1. interstitial Cl in amorphous In-Zn oxide (In:Zn = 5:1), Fermi level at the conduction band minimum, against ½Cl2: HSE06 (relaxed in HSE06) (remark: a learned potential made the glass; not checked against measurements) standard deviation over sites of the formation energy (charge -1) 0.49 eV
2. substitutional F at the O site in a-InGaZnO with In:Ga:Zn = 2:1:3, Fermi level at the conduction band minimum, against ½F2 and ½O2: DD-PBE0 (remark: a learned potential made the glass; not checked against measurements; some of its traps are shallow in r2SCAN, and may ionise in a larger cell) standard deviation over sites of the formation energy (charge -1) 0.44 eV
3. interstitial Cl in amorphous In-Zn oxide (In:Zn = 1:3), Fermi level at the conduction band minimum, against ½Cl2: DD-PBE0 (remark: a learned potential made the glass; not checked against measurements) standard deviation over sites of the formation energy (charge -1) 0.21 eV
4. N on O's site in amorphous InGaZnO4, Fermi level at the conduction band minimum, against ½N2 and ½O2: HISS (remark: a learned potential made the glass; not checked against measurements, and a related check on crystals missed; a single hole may be bound too weakly) standard deviation over sites of the formation energy (charge 0) 0.24 eV
5. Cl on O's site in amorphous In-Zn oxide (In:Zn = 1:1), Fermi level at the conduction band minimum, against ½Cl2 and ½O2: DD-PBE0 (remark: a learned potential made the glass; not checked against measurements; some sites trap no further electrons) standard deviation over sites of the formation energy (charge +1) 0.36 eV
6. interstitial H in amorphous In-Ga-Zn oxide (In:Ga:Zn = 5:1:6), Fermi level at the conduction band minimum, against ½H2: r2SCAN meta-GGA (remark: a learned potential made the glass; not checked against measurements; some of its traps are shallow in r2SCAN, and may ionise in a larger cell) standard deviation over sites of the formation energy (charge -1) 0.42 eV
7. hydrogen interstitial defect in a-In-Ga-O, In/Ga = 1/5, Fermi level at the conduction band minimum, against ½H2: HSE06 (relaxed in HSE06) (remark: a learned potential made the glass; not checked against measurements; some of its traps are shallow in r2SCAN, and may ionise in a larger cell) standard deviation over sites of the formation energy (charge -1) 0.36 eV
8. N on O's site in amorphous In-Ga-Zn oxide (In:Ga:Zn = 3:1:1), Fermi level at the conduction band minimum, against ½N2 and ½O2: HSE06 hybrid DFT (remark: a learned potential made the glass; not checked against measurements, and a related check on crystals missed) standard deviation over sites of the formation energy (charge +1) 0.49 eV, standard deviation over sites of the formation energy (charge -1) 0.23 eV
9. an O vacancy in amorphous In-Ga-Zn oxide (In:Ga:Zn = 1:1:2), Fermi level at the conduction band minimum, against ½O2: HISS (remark: a learned potential made the glass; not checked against measurements) standard deviation over sites of the formation energy (charge +2) 0.61 eV
10. substitutional N at the O site in a-InGaZnO with In:Ga:Zn = 2:2:1, Fermi level at the conduction band minimum, against ½N2 and ½O2: HSE06 hybrid DFT (remark: a learned potential made the glass; not checked against measurements, and a related check on crystals missed) standard deviation over sites of the formation energy (charge +1) 0.40 eV, standard deviation over sites of the formation energy (charge -1) 0.32 eV
11. O-site vacancy in amorphous quaternary In–Ga–Zn–O, In:Ga:Zn = 2:1:2, Fermi level at the conduction band minimum, against ½O2: DD-PBE0 (remark: a learned potential made the glass; not checked against measurements; some of its traps are shallow in r2SCAN, and may ionise in a larger cell) standard deviation over sites of the formation energy (charge 0) 0.37 eV
12. H_O (one H on an O site) in amorphous In-Ga-Zn oxide with In:Ga:Zn = 1:4:1, Fermi level at the conduction band minimum, against ½O2 and ½H2: HSE06 (relaxed in HSE06) (remark: a learned potential made the glass; not checked against measurements; some of its traps are shallow in r2SCAN, and may ionise in a larger cell) standard deviation over sites of the formation energy (charge -1) 0.41 eV
13. substitutional F at the O site in a-InGaZnO with In:Ga:Zn = 10:1:1, Fermi level at the conduction band minimum, against ½F2 and ½O2: HSE06 (relaxed in HSE06) (remark: a learned potential made the glass; not checked against measurements; the sites that gave a value needn't be typical; some sites trap no further electrons; some of its traps are shallow in r2SCAN, and may ionise in a larger cell) standard deviation over sites of the formation energy (charge -1) 0.95 eV
14. H_O (one H on an O site) in amorphous In-Ga-Zn oxide with In:Ga:Zn = 1:3:6, Fermi level at the conduction band minimum, against ½O2 and ½H2: HSE06 (relaxed in HSE06) (remark: a learned potential made the glass; not checked against measurements) standard deviation over sites of the formation energy (charge +1) 0.35 eV
15. interstitial H in amorphous In-Ga-Zn oxide (In:Ga:Zn = 2:3:1), Fermi level at the conduction band minimum, against ½H2: HSE06 hybrid DFT (remark: a learned potential made the glass; not checked against measurements) standard deviation over sites of the formation energy (charge +1) 0.23 eV, standard deviation over sites of the formation energy (charge -1, counting only the hydride at -1) 0.34 eV
16. substitutional F on the O site in amorphous In-Ga-O (In:Ga = 2:1), Fermi level at the conduction band minimum, against ½F2 and ½O2: HSE06 (relaxed in HSE06) (remark: a learned potential made the glass; not checked against measurements) standard deviation over sites of the formation energy (charge +1) 0.36 eV